Calculated properties

amorphous In-Ga-Zn oxide (In:Ga:Zn = 1:1:4), In atom (neighbours O at 2.16, 2.18, 2.21, 2.26, 2.35 and 2.39 Å; nearest metal Ga at 3.12 Å; 2.72 Å from the defect) at interstitial H (charge +1; as a hydroxyl; nearest metals Zn at 2.5 Å, Zn at 2.5 Å, In at 2.6 Å, Zn at 2.7 Å and In at 2.7 Å)
functional: HSE06 ΔSCF on r2SCAN geometries
remark: not checked against measurements; a learned potential made the glass; includes a lasting rearrangement of the glass; without the cell's charged background, about 0.2 eV higher per unit of positive charge
core-level In 3d binding-energy shift (relative to its element's mean in the defect-free film): 0.71 eV

the gas-phase silylation MoOCl3 + Si2H6 → MoO(SiH3)Cl2 + SiH3Cl
functional: ωB97M-V//ωB97X-D3(BJ)
Eckart tunneling factor at the highest transition state (100 °C): 1
Eckart tunneling factor at the highest transition state (200 °C): 1
Eckart tunneling factor at the highest transition state (300 °C): 1
Eckart tunneling factor at the highest transition state (400 °C): 1

amorphous Si3N4 with 4.3×10¹⁴ cm⁻² NH2 and 4.3×10¹⁴ cm⁻² NH, reaction Mo(CO)6 → MoC6O6(NH2)* (in which the surface's Si-N bond parts, with what it took from the surface in brackets) at a full inhibitor layer of HCOOH (bound by HCOOH + NH2* → CHO2* + NH3; 4.3 per nm²), 1.16 nm² supercell, gas pressure 10 Pa
functional: transition-state theory on r2SCAN+rVV10
remark: not checked against measurements; its edge-sharing tetrahedra may be unusually reactive; one patch of a glass that a learned potential made; the slab has a lower form; with estimated vibrations
log10 of the net rate per site in s⁻¹, ignoring competing reactions (150 °C): -13.1
log10 of the net rate per site in s⁻¹, ignoring competing reactions (250 °C): -11.0
log10 of the net rate per site in s⁻¹, ignoring competing reactions (350 °C): -9.5

AlHI2 adsorbed on the Cu(111) surface
functional: rev-vdW-DF2
remark: this method missed its lab check
adsorption energy (negative if bound): -2.22 eV
formation energy (against Al(s), HI(g) and H2(g)): -3.65 eV

wurtzite-type AlN with strontium substituted on 4.17% and tin on 4.17% of the cation sites, fully relaxed Al44Sr2Sn2N48 supercell, one special quasi-random structure
functional: r2SCAN+rVV10
remark: not checked against measurements
lattice constant a: 3.154 Å
lattice constant c: 5.046 Å

F-terminated wurtzite ZnO(10-10) with 11.9 F/nm², ligand transfer F* + Al(CH3)3 → CH3* + AlF(CH3)2, which hands CH3 to a top Zn atom (originally bonded to 4 F and 1 O), surface unit cell of 1.34 nm²
functional: ωB97M-V//r2SCAN+rVV10
remark: not checked against measurements; the surface is metastable, as it has a lower form
reaction energy (from the separated reactants to the separated products, in the surface's lowest form found): -0.66 eV

TiF4/Al(CH3CH(CH2)CH3)3 thermal ALD process for Al3Ti on the Al-terminated Al3Ti(110) surface, doses: 10 Pa for 2 s then 100 Pa for 10 s, with 5 s purges
functional: a mean-field microkinetic model on optB88-vdW//rev-vdW-DF2 (worse than guessing on published processes)
remark: this model missed its lab check; the cycles deposit an excess of the co-reactant's metal, off the film's composition; the amount may depend on the film's assumed reach; the co-reactant alone keeps depositing its own metal
net Al growth per cycle (200 °C): 4000 atoms/nm²
net Ti growth per cycle (200 °C): 7.1 atoms/nm²

bare Ru(0001) surface, reaction [C6H6N]* + Ru(C6H6)(chd) → [C6H6N]Ru(C6H6)* + chd (Ru(C6H6)(chd) = (benzene)(1,3-cyclohexadiene)ruthenium) at a full inhibitor layer of aniline (bound by aniline → C6H6N* + ½ H2; 1.9 per nm²), 1.57 nm² surface unit cell
functional: r2SCAN+rVV10
remark: not checked against measurements; a spectator ligand has slipped on or left its metal
reaction energy (from the separated reactants to the separated products): 0.02 eV

organosilicate glass (SiCOH) with CH3/Si = 2/3 (Si27C18O45H54 model), reaction Si-CH3 + H2O → Si-OH + CH4 of one molecule with one Si-CH3 bond, attack on Si bonded to 3 O and 1 C, cleaving one 1.84 Å bond to C that carries 3 H and 1 Si, at 107°, 112° and 113° to that bond, site chosen for low product energy
functional: r2SCAN+rVV10
remark: the glass is a bond-switching model
zero-point correction to the energy of the molecule beside the bond before it reacts (relative to the free gas and the empty glass): 0.08 eV
zero-point correction to the transition-state energy (relative to the free gas and the empty glass): -0.03 eV
zero-point correction to the reaction energy (from the free gas and the empty glass, with the by-product removed to the gas): 0.02 eV

py adsorbed on a clean nickel (111) surface (py = pyridine), molecularly adsorbed at 1.20 per nm²
functional: r2SCAN+rVV10
net Bader charge on the adsorbate: -0.53 e
work function change on adsorption: -0.92 eV
magnitude of the adsorbate's Hirshfeld spin moment: 0.20 μB

corundum (Al2O3), Os_Al, net magnetization 1 μB (q = -4), 2 μB (q = -5), metastable geometry for q = -4
functional: HISS
remark: one charge is never the lowest (negative U); the same atoms are lower as another defect; an unsure charge correction
mass-weighted displacement ΔQ between the charge states (-4/-5): 4.33 amu^½ Å
largest displacement of an atom between the charge states (-4/-5): 0.27 Å

unsupported (100) thin film of β-phase (C2/m) Ga2O3 with a thickness of 6 cation layers, Miller indices referred to a 12.2 × 3.0 × 5.8 Å cell, 2×1 surface cell, 2 HCl adsorbed per 35 Å² cell on each surface
functional: r2SCAN+rVV10
remark: not checked against measurements; sensitive to the arrangement of H; the k-mesh can miss a band edge
electron affinity (from the bulk band edge, mean of both faces): 4.96 eV

amorphous InGaZnO4 (cooled at 3 K/ps), O atom (bonded to 2 Ga and 1 Zn; 2.67 Å from the defect) at interstitial H (charge +1; as a hydroxyl; nearest metals Zn at 2.3 Å, Ga at 2.4 Å, Zn at 2.4 Å, In at 2.6 Å and Zn at 2.7 Å)
functional: HSE06 on r2SCAN geometries
remark: such values missed their lab check; a learned potential made the glass
quadrupole coupling C_Q of ¹⁷O: 4.87 MHz

1:1 complex formation in water (Sb(OH)3 + HF ⇄ SbF(OH)2(H2O))
functional: ωB97M-V/SMD//B3LYP-D4 with 12 explicit outer waters
remark: not checked against measurements, and ωB97M-V/SMD's mean absolute error on binding constants is 1.8 log units
log10 of the equilibrium constant at 25 °C: 4.0
standard Gibbs energy of reaction at 25 °C: -22.8 kJ/mol

bare W(110) surface, reaction Hhfac → hfac* + H* (by O-H scission; Hhfac = hexafluoroacetylacetone (enol)), 1.13 nm² surface unit cell
functional: r2SCAN+rVV10
Bader charge of the reacting W atom at the transition state: 0.36 e
Bader charge of the reacting H atom at the transition state: 0.32 e

HfO2 (amorphous) between the (111) faces of two platinum electrodes, O atom (bonded to 3 Hf at 2.00 to 2.10 Å; 3.4 Å into the amorphous HfO2 from the electrode's outer plane) in a stack
functional: PBEsol ΔSCF on r2SCAN geometries
remark: atoms' shifts narrowly missed their lab check; one small model of the interface; the stack has a lower, rebuilt form; the oxide's binding energies are probably too high
core-level O 1s binding energy (from the Fermi level, calibrated to one measured line): 529.61 eV

PdAl(201) (space group P213, cubic), outer planes as cut: Al/Al/Al/Al at depths of 0.0/0.3/0.7/1.0 Å
functional: RPBE//rev-vdW-DF2
remark: not checked against measurements
surface energy (at mid-range chemical potentials): 1.59 J/m2

InF3(01-12) surface, reaction In(NMe2)2* + F* + HNMe2(g) → In(NMe2)3* + HF(g) at a top In atom (originally bonded to 6 F), surface unit cell of 1.17 nm²
functional: HSE06-D3(BJ)//r2SCAN+rVV10
remark: not checked against measurements; a state may be metastable
reaction energy of the ligand's uptake: 0.91 eV

the aqueous cleavage of the Si-N bond of SiF2-NH in the ring SiF2NH(SiH2NH)2 (a cluster model of silicon nitride) by acid hydrolysis with H3O⁺, 3 further explicit waters, etchant at 1 mol/L, associative path
functional: ωB97M-V/SMD//B3LYP-D4
remark: this method missed its lab check
Gibbs energy of the reactant complex relative to the separated reactants (25 °C): 41.5 kJ/mol
Gibbs energy of the first transition state relative to the separated reactants (Si-O forms, 25 °C): 57.6 kJ/mol
Gibbs energy of the first intermediate relative to the separated reactants (adduct, 25 °C): 44.6 kJ/mol
Gibbs energy of the second intermediate relative to the separated reactants (adduct, 25 °C): 47.5 kJ/mol
Gibbs energy of the third transition state relative to the separated reactants (2 H transfers, 25 °C): 58.4 kJ/mol
Gibbs energy of the third intermediate relative to the separated reactants (adduct, 25 °C): 19.3 kJ/mol

amorphous InGaZnO_x (In/Ga/Zn molar ratio 2/1/2), H atom (neighbours Zn at 1.63 Å (which has 3 O), Zn at 1.72 Å (3 O); nearest O at 2.85 and 2.87 Å) at an O vacancy holding two H (charge 0; as two H on metals; the missing O was bonded to 1 In, 1 Ga and 2 Zn; nearest metals Zn at 2.0 Å, Zn at 2.0 Å, Ga at 2.5 Å, In at 2.8 Å and Zn at 3.1 Å)
functional: DFT (r2SCAN)
remark: such values missed their lab check, which had only other elements; a learned potential made the glass; includes a lasting rearrangement of the glass
quadrupole coupling C_Q of ²H: 0.058 MHz
field-gradient asymmetry η: 0.58

Pt_3 cluster adsorbed on Al(111), lowest total energy among the structures sampled, no cluster-surface reaction
functional: r2SCAN+rVV10
remark: this method missed its lab check
binding energy per atom against isolated adatoms (positive if bound): 0.16 eV
energy to detach one atom as an isolated adatom: 0.37 eV
energy per atom relative to the bulk metal: -0.47 eV
binding energy per atom against free atoms (positive if bound): 6.58 eV

the reaction CH3CH2C(O)CHCHCCH* → CH3CHC(O)CHCHCCH* + H* on Mo(110)
functional: r2SCAN+rVV10//rev-vdW-DF2
remark: the same calculation in rev-vdW-DF2 missed its lab check
activation barrier from the adsorbed reactant: 0.48 eV
energy of the transition state relative to the gas-phase reactant: -6.30 eV

N2* → 2 N* on Al/Ir-terminated IrAl(110)
functional: rev-vdW-DF2
remark: not checked against measurements
reaction energy (each species adsorbed separately): 0.73 eV

gas-phase dissociative ionization e⁻ + RuEt(CO)2 → Ru(CO)2⁺ + C2H5 + 2 e⁻
functional: PBE0-D3(BJ)//ωB97X-D3(BJ)
remark: not checked against measurements
thermochemical threshold energy at 0 K: 9.99 eV

reaction Cu(acac)2* → Cu(CH3C(O)CHC(CH2)O)(acac)* + H* on Al-terminated θ-CuAl2(001) precovered with 15.9 Al per nm², 1.83 nm² cell, acac: acetylacetonate
functional: harmonic transition-state theory on rev-vdW-DF2
remark: this method missed its lab check on clean surfaces' barriers; may be too fast, as any rise to the separated fragments isn't counted
log10 of the reaction probability per collision from the gas (300 °C): 0.0

LiBaGe2 (space group Pnma, orthorhombic), r2SCAN-relaxed structure, b < a < c
functional: LAK
product ρλ of resistivity and mean free path (constant mean free path, along a): 24.1 ×10⁻¹⁶ Ω m²
product ρλ of resistivity and mean free path (constant mean free path, along b): 30.6 ×10⁻¹⁶ Ω m²
product ρλ of resistivity and mean free path (constant mean free path, along c): 411 ×10⁻¹⁶ Ω m²
product ρλ of resistivity and mean free path (constant mean free path, from the conductivity's mean over directions): 39.1 ×10⁻¹⁶ Ω m²

antipolar Pbca phase of Hf0.5Zr0.5O2 with 12.5% Ti substitution on the cation sublattice, fully relaxed Hf14Zr14Ti4O64 supercell, one special quasi-random structure
functional: r2SCAN+rVV10
effective coordination number of Ti: 6.5
mean bond length of Ti: 2.042 Å
effective coordination number of Hf: 6.9
mean bond length of Hf: 2.130 Å
effective coordination number of Zr: 6.8
mean bond length of Zr: 2.143 Å

a Si dangling bond (backed by two N and one O) with added H near the interface of Si4O5N2 on Si(001), 4.1 Å into the amorphous Si4O5N2 from interface 1
functional: DFT (r2SCAN)
remark: one site in one model; a lower structure may be missing; not checked against measurements
binding energy (positive if bound) relative to interstitial H 4.3 Å into the amorphous Si4O5N2 (Fermi level at the VBM of Si): 1.59 eV
binding energy (positive if bound) relative to interstitial H 4.3 Å into the amorphous Si4O5N2 (Fermi level at mid-gap of Si): 1.89 eV
binding energy (positive if bound) relative to interstitial H 4.3 Å into the amorphous Si4O5N2 (Fermi level at the CBM of Si): 1.51 eV

As dangling bond (backed by one As, one Ga and one In) with O in place of the As near the interface of Al2O3 on As-terminated In0.5Ga0.5As(001), 0.9 Å below the upper Al2O3/As-terminated In0.5Ga0.5As(001) interface (interface 1), in the In0.5Ga0.5As
functional: HISS
remark: one site in one model; includes a wider rearrangement of the stack; not checked against measurements
passivation reaction energy (negative if exothermic) exchanging atoms with O2 molecules and grey As (Fermi level at mid-gap of In0.5Ga0.5As): -1.49 eV

polar orthorhombic ZrO2 (space group 29) with cation-site Gd at 6.25% and compensating O vacancies on 1.56% of the O sublattice, (001) epitaxial film, biaxial strain of 0%, alloy modelled by one Zr30Gd2O63 SQS, spatially uniform switching where the spacer layers turn polar and the polar layers turn into spacers
functional: r2SCAN+rVV10
mean travel of the anions relative to the cations: 0.522 Å
effective charge of an anion over its travel: -1.99 e

Pd2Si (space group P-62m, hexagonal), random distribution of silicon vacancies, Si-site fraction 37%, overall site fraction 12.2/100, no phonons, direction-averaged
functional: LDA + Kubo-Greenwood on PBEsol geometries
remark: not checked against measurements; part may come from the host's own distortion; the lattice partly rebuilt itself on relaxing; a cell changed shape, which a film might not allow
residual resistivity: 92.1 μΩ cm
residual resistivity per defect concentration: 7.6 μΩ cm per % of sites

clean p(2×2) Ge(100) with tilted (buckled) surface dimers and adsorbed B2H6, molecularly adsorbed at 0.78 per nm²
functional: rev-vdW-DF2//r2SCAN+rVV10
remark: the same calculation in r2SCAN+rVV10 missed its lab check; at best metastable, as a reacted form is lower in r2SCAN+rVV10
adsorption energy (negative if bound): -0.32 eV